Simulation summary

At the DFT-LDA level, Ag on the Rh site (next to 1 Co and 6 La) in La6Rh2CoPt in R3 (1 in every 8 substituted) (remark: doubtful: it includes the strain energy of another functional's geometry) shows an energy of substitution of 1.5 eV.
According to r²SCAN, Sr on the K site (9-fold site) in Ruddlesden-Popper K3Ni2F7 (1 in every 6 substituted) (remark: not the ground state) has an energy of substitution of -1.0 eV.
At the GGA-PBEsol level, In on the Mg site in SrMgAu2Ga2 in P-3m1 (1 in every 9 substituted) (remark: doubtful) shows an energy of substitution of 0.8 eV.
At the GGA-PBEsol level, Ir on the Mg site in rock-salt MgSe (1 in every 16 substituted) (remark: doubtful) shows an energy of substitution of 4.2 eV.
According to HSE, Al on the Hg site in Cd2HgTe3 in Cc (1 in every 6 substituted) (remark: doubtful) has an energy of substitution of 0.4 eV.
At the SevenNet-0 (machine-learned potential) level, Sr on the Ca site in Ca2LaAl9 in R-3m (1 in every 8 substituted) shows an energy of substitution of 0.3 eV.
At the vdW-DF-cx level, In on the Cu site in SrCu3O4 in Pm-3n (1 in every 12 substituted) (remark: doubtful: it includes the strain energy of another functional's geometry) shows an energy of substitution of -1.3 eV.
At the DFT-LDA level, Cd on the In site (next to 2 Sb and 2 Te) in AgIn3Sb2Te2 in P-4m2 (1 in every 12 substituted) (remark: doubtful: it includes the strain energy of another functional's geometry) shows an energy of substitution of 0.3 eV.
According to HSE, Pb on the Sb site in AgSbTe2 in I4_1/amd (1 in every 8 substituted) (remark: doubtful) has an energy of substitution of -0.5 eV.
At the r²SCAN level, Li on the Nb site in NbAu2 in P6/mmm (1 in every 9 substituted) (remark: doubtful) shows an energy of substitution of -0.1 eV.
At the GGA-PBEsol level, Ni on the Cu site in La3Cu4Al4 in I-42m (1 in every 12 substituted) shows an energy of substitution of -0.3 eV.
At the GGA-PBEsol level, Mn on the Ir site (10-fold site) in ZrIrSn in P-62c (1 in every 12 substituted) (remark: doubtful) shows an energy of substitution of 1.8 eV.